First-principles data

| Compound | Space group | Case | Functional | Calculated energy band gap [eV] |
|---|---|---|---|---|
| Be2CdS5Zn2 | R3m | P = 8 GPa | Hartree-Fock | 9.3 |